Compound & Case & Theory & Remark & Result \\
\hline
RhCl(CO)* → RhCl* + CO* on Rh(111) with 6.0 CO/nm² preadsorbed & 1.01 nm² cell & optB88-vdW//rev-vdW-DF2 & the same calculation in rev-vdW-DF2 missed its lab check on clean surfaces' barriers; only an estimate, as no saddle converged & activation barrier from the adsorbed reactant 0.82 eV; energy of the transition state less that on the clean surface, both relative to the gas 0.54 eV \\
the reaction CH3C(O)NC* → CH3CO* + CN* on Ru(0001) & - & r2SCAN+rVV10//rev-vdW-DF2 & the same calculation in rev-vdW-DF2 missed its lab check & activation barrier from the adsorbed reactant 0.86 eV \\
reaction SiHCl2* → SiCl2* + H* on Si-terminated ZrSi2(021) (axes c < a < b) & - & RPBE//rev-vdW-DF2 & the barrier may be too low, as DFT didn't follow the whole path & activation barrier from the adsorbed reactant 0.58 eV \\
the reaction cyclo[CH(SiI2)CHCHCHCH]* → cyclo[CH(SiI)CHCHCHCH]* + I* on Si-terminated Mo3Si(110) & - & r2SCAN+rVV10//rev-vdW-DF2 & the same calculation in rev-vdW-DF2 missed its lab check & activation barrier from the adsorbed reactant 0.32 eV \\
the reaction MoN(CO)2* → Mo(CO)2* + N* on Mo(110) & - & optB88-vdW//rev-vdW-DF2 & the same calculation in rev-vdW-DF2 missed its lab check & activation barrier from the adsorbed reactant 0.74 eV \\
the reaction SiH2Cl2* → SiH2Cl* + Cl* on Si-terminated tetragonal WSi2(112) & - & RPBE//rev-vdW-DF2 & the reactant is unbound in this method, so this means little & activation barrier from the adsorbed reactant 0.61 eV \\
reaction ScCl* → Sc* + Cl* on Al/Sc-terminated Al3Sc(111) precovered with 13.8 Al per nm² & 1.16 nm² cell & RPBE//rev-vdW-DF2 & - & activation barrier from the adsorbed reactant 1.60 eV; reverse activation barrier from the separately adsorbed products 0.07 eV; energy of the transition state less that on the clean surface, both relative to the gas 0.71 eV \\
dissociation of adsorbed HfNCl$_2$ into adsorbed HfCl$_2$ and N on Hf/N-terminated HfN(100) & - & rev-vdW-DF2 & this method missed its lab check; the program warned about an electronic state & activation barrier from the adsorbed reactant 3.09 eV \\
reaction (Cp)* → CHCHCHCHCH* on Al-terminated θ-CuAl2(001) & - & rev-vdW-DF2 & this method missed its lab check & activation barrier from the adsorbed reactant 1.49 eV \\
reaction HfI* → Hf* + I* on Si-terminated HfSi(210) (axes b < c < a) & - & optB88-vdW//rev-vdW-DF2 & the same calculation in rev-vdW-DF2 missed its lab check; the top lies below the separated reactants or products & activation barrier from the adsorbed reactant 0.84 eV \\
CHNH$_2$(a) → NH$_2$(a) + CH(a) on the Si-terminated (111) surface of TiSi$_2$ with the C54 structure & - & optB88-vdW//rev-vdW-DF2 & the same calculation in rev-vdW-DF2 missed its lab check & activation barrier from the adsorbed reactant 1.01 eV \\
the reaction TiF2* → TiF* + F* on N/Ti-terminated TiN(100) & - & r2SCAN+rVV10//rev-vdW-DF2 & the same calculation in rev-vdW-DF2 missed its lab check & activation barrier from the adsorbed reactant 1.68 eV \\
BHCl$_2$(ads) → BHCl(ads) + Cl(ads) on the Ir(111) surface & - & RPBE//rev-vdW-DF2 & - & activation barrier from the adsorbed reactant 0.19 eV; energy of the transition state relative to the gas-phase reactant 0.03 eV \\
CH$_3$OH* fragmentation step giving CH$_3$* + OH* on a NiAl(110) slab with an Al/Ni mixed termination & - & r2SCAN+rVV10//rev-vdW-DF2 & the same calculation in rev-vdW-DF2 missed its lab check; a structure isn't fully relaxed & activation barrier from the adsorbed reactant 1.24 eV; energy of the transition state relative to the gas-phase reactant 0.43 eV \\
the reaction CCHCHCHCCC* → CCHCHCHC* + C2* on Al/Co-terminated CoAl(110) & - & r2SCAN+rVV10//rev-vdW-DF2 & the same calculation in rev-vdW-DF2 missed its lab check; the slab's lower magnetic state isn't used & activation barrier from the adsorbed reactant 0.27 eV \\
conversion of the SiH$_3$OC(CH$_3$)(CHC(CH$_3$)(O)) adsorbate to acetylacetonate and SiH$_3$ adspecies at the Si-terminated (011) surface of the MnP-type phase of RhSi (unit cell with b < a < c) & acac: acetylacetonate & optB88-vdW//rev-vdW-DF2 & the same calculation in rev-vdW-DF2 missed its lab check; a lower, chelated state may have been missed; DFT didn't follow the whole path & activation barrier from the adsorbed reactant 0.93 eV \\
SiCl$_3$F* -> SiCl$_2$F* + Cl* on IrSi(011) with Si termination, in the b < a < c setting & - & r2SCAN+rVV10//rev-vdW-DF2 & the same calculation in rev-vdW-DF2 missed its lab check & activation barrier from the adsorbed reactant 0.72 eV; energy of the transition state relative to the gas-phase reactant 0.22 eV \\
WOF(ads) → WO(ads) + F(ads) on the W(110) surface & - & RPBE//rev-vdW-DF2 & - & activation barrier from the adsorbed reactant 1.40 eV \\
reaction Ru(Cp)* → Ru(cyclo[CCHCHCHCH])* + H* on Al-terminated RuAl(100) & - & r2SCAN+rVV10//rev-vdW-DF2 & the same calculation in rev-vdW-DF2 missed its lab check & activation barrier from the adsorbed reactant 2.35 eV \\
CH$_3$CH(C)NC(CH$_3$)NCH(CH)CH$_3$(a) → CH$_3$CH(C)NC(CH$_3$)N(a) + CH$_3$CHCH(a) on the cobalt (0001) surface & - & rev-vdW-DF2 & this method missed its lab check & activation barrier from the adsorbed reactant 0.88 eV \\
dissociation of adsorbed CH$_3$OH into CH$_2$OH* and H* on Si-terminated t-MoSi$_2$(112) (tetragonal) & - & RPBE//rev-vdW-DF2 & - & activation barrier from the adsorbed reactant 1.68 eV; energy of the transition state relative to the gas-phase reactant 1.48 eV \\
surface dissociation step CH$_3$C(CH$_2$)CH$_2$* + * → CH$_3$C(CH)CH$_2$* + H* on Al/Rh-terminated RhAl(110) & - & RPBE//rev-vdW-DF2 & - & activation barrier from the adsorbed reactant 0.92 eV \\
AlI$_3$(ads) → AlI$_2$(ads) + I(ads) on the Cu(111) surface & - & rev-vdW-DF2 & this method missed its lab check; it probably has a faster way to split & activation barrier from the adsorbed reactant 0.08 eV; energy of the transition state relative to the gas-phase reactant -2.28 eV \\
surface dissociation step SiClI$_2$* + * → SiClI* + I* on Ni/Si-terminated NiSi(111) & - & rev-vdW-DF2 & this method missed its lab check & activation barrier from the adsorbed reactant 0.06 eV \\
CHC* dissociation to C2* and H* on the Mo/N termination of β-Mo$_2$N(001) & - & optB88-vdW//rev-vdW-DF2 & the same calculation in rev-vdW-DF2 missed its lab check & activation barrier from the adsorbed reactant 1.07 eV \\
Si$_2$H$_6$* dissociation to SiH$_3$SiH$_2$* + H* over Si-precovered, Si-terminated CoSi$_2$(111) (16.1 adatoms/nm²) & 1.12 nm² cell & RPBE//rev-vdW-DF2 & the reactant is unbound in this method, so this means little & activation barrier from the adsorbed reactant 0.66 eV \\
surface decomposition of SiBrCl* to SiBr* + Cl* on the Si termination of TaSi$_2$(10$\bar{1}$2) & - & RPBE//rev-vdW-DF2 & the saddle is mainly another motion than the bond's breaking & activation barrier from the adsorbed reactant 0.29 eV \\
reaction Ti(N(CH3)2)4* → Ti(N(CH3)2)3* + N(CH3)2* on Si-terminated TiSi(210) (axes b < c < a) & - & r2SCAN+rVV10//rev-vdW-DF2 & the same calculation in rev-vdW-DF2 missed its lab check; the barrier may be too low, as DFT didn't follow the whole path & activation barrier from the adsorbed reactant 0.00 eV; energy of the transition state relative to the gas-phase reactant -2.05 eV \\
the reaction Ti(CH3)I3* → TiI3* + CH3* on Al-terminated Al3Ti(110) & - & r2SCAN+rVV10//rev-vdW-DF2 & the same calculation in rev-vdW-DF2 missed its lab check; may include the slab's own magnetism & activation barrier from the adsorbed reactant 0.35 eV \\
reaction Ru(Me-amd)(CO)2* → Ru(Me-amd)(CO)* + CO* on Ru/Si-terminated CsCl-type RuSi(110) & Me-amd: N,N'-dimethylacetamidinate & optB88-vdW//rev-vdW-DF2 & the same calculation in rev-vdW-DF2 missed its lab check & activation barrier from the adsorbed reactant 0.78 eV \\
the reaction CH3CH* → CH2CH* + H* on Ni(111) & - & r2SCAN+rVV10//rev-vdW-DF2 & the same calculation in rev-vdW-DF2 missed its lab check & activation barrier from the adsorbed reactant 0.52 eV \\
carbon-depositing step CHCHC* → C$_2$H$_2$* + C* on the (111) face of platinum & - & optB88-vdW//rev-vdW-DF2 & the same calculation in rev-vdW-DF2 missed its lab check & activation barrier from the adsorbed reactant 1.28 eV \\